Calculated properties

With DFT (r2SCAN), we obtain for calcium scandium platinum silicide (Ca$_2$ScPt$_3$Si$_4$) (P$\bar{4}$m2, tetragonal) a 450 nm reflectance of 51 %, a 550 nm reflectance of 50 %, a 633 nm reflectance of 55 % and a 650 nm reflectance of 53 %.
Calculations on the Ta-Al compound Ta$_4$Al$_5$ (I4/mmm, tetragonal) with DFT (r2SCAN) yield a 450 nm reflectance of 49 %, a 550 nm reflectance of 46 %, a 633 nm reflectance of 50 % and a 650 nm reflectance of 52 %.
Calculations on tantalum niobium selenide (Ta$_3$NbSe$_2$) (P4mm, tetragonal) with r2SCAN+rVV10 yield a 450 nm reflectance of 41 %, a 550 nm reflectance of 47 %, a 633 nm reflectance of 53 % and a 650 nm reflectance of 55 %.
Calculations on Ti4Fe5Zn (P4/mmm) with DFT (r2SCAN) yield a 450 nm reflectance of 48 %, a 550 nm reflectance of 49 %, a 633 nm reflectance of 47 % and a 650 nm reflectance of 47 %.
With DFT (r2SCAN), we obtain for the Rh-Au-Al compound Rh$_2$AuAl$_3$ (P4/mmm, tetragonal) a 450 nm reflectance of 46 %, a 550 nm reflectance of 45 %, a 633 nm reflectance of 62 % and a 650 nm reflectance of 65 %.
With DFT (r2SCAN), we obtain for the La-Hf-Ni compound LaHfNi$_2$ (P4/mmm, tetragonal) a 450 nm reflectance of 48 %, a 550 nm reflectance of 49 %, a 633 nm reflectance of 52 % and a 650 nm reflectance of 51 %.
With DFT (r2SCAN), we obtain for the Y-Pt-Zn compound Y$_3$Pt$_2$Zn$_4$ (C2/m, monoclinic) a 450 nm reflectance of 43 %, a 550 nm reflectance of 62 %, a 633 nm reflectance of 67 % and a 650 nm reflectance of 67 %.
With DFT (r2SCAN), we obtain for Ni3RhSi2 (Pmc21) a 450 nm reflectance of 48 %, a 550 nm reflectance of 47 %, a 633 nm reflectance of 53 % and a 650 nm reflectance of 53 %.